DFT results

Q: What does HSE06 give for La4N2S2Se (space group C2/m)?
A: The density is 5.194 g/cm³, the mean distance to the nearest neighbour is 2.508 Å, the lattice constant a is 13.81 Å, the lattice constant b is 4.100 Å, the lattice constant c is 10.71 Å and the β of the conventional cell is 130.0 °.

Task: estimate the r²SCAN result for SrCoF₆ (space group #166) (+0.75% uniaxial strain along [1-100]).
Answer: lowest optical phonon at the zone centre (negative if imaginary) -44.38 cm⁻¹

Q: What does PBEsol give for V₄MgC₂Sb (space group #187)?
A: The elastic constant C33 is 219.0 GPa, the elastic constant C44 is 78.53 GPa, the Poisson's ratio (Hill average) is 0.231, the longitudinal speed of sound in a polycrystal is 6.199 km/s, the transverse speed of sound in a polycrystal is 3.666 km/s and the elastic Debye temperature is 511.0 K.

Task: estimate the r²SCAN+rVV10 result for MgCrO4 (space group P21/c).
Answer: calculated smallest direct gap 3.111 eV

Q: What does LDA give for KMoCl₆ (space group #148)?
A: The net magnetic moment is 0.13 μB/atom.

Task: estimate the EAM (force field) result for TaPt₂Cu (space group #139) (remark: doubtful: it relaxed to a cell whose proportions differ from the given one's by over 8%).
Answer: lowest optical phonon at the zone centre (negative if imaginary) 98.92 cm⁻¹

Q: What does GAM give for FeSi-type RuSi (-3% biaxial strain in the (111) plane, other dimensions held)?
A: The lowest optical phonon at the zone centre (negative if imaginary) is 194.0 cm⁻¹.

Task: estimate the WC result for zinc-blende BeS (space group #216) (-2% biaxial strain in the (111) plane).
Answer: energy relative to the unstrained cell 9.022 meV/atom and mean in-plane stress, positive in tension -4.985 GPa

Q: What does r²SCAN give for Ta4CN3 (space group Cmm2)?
A: The volume is 10.9 Å³/atom.

Q: What does r²SCAN give for SiTe₂ (space group #122) (+0.8% uniaxial strain along [001]) (remark: without LO-TO splitting)?
A: The highest zone-center phonon frequency is 377 cm-1.

Q: What does rVV10 give for Hf4ZrS9Te (space group P3m1) (+3% uniaxial strain along [11-20])?
A: The calculated band gap is 0.00 eV.

Task: estimate the PET-OMAD-S (machine-learned potential) result for LiHfRhGe (space group #216).
Answer: longitudinal speed of sound in a polycrystal 4.628 km/s, transverse speed of sound in a polycrystal 2.343 km/s and elastic Debye temperature 319.4 K